DFT results

N12 predicts that PbHgSn$_4$S$_2$Te$_4$ [#8] has a cell volume per atom of 31.0 Å3/atom.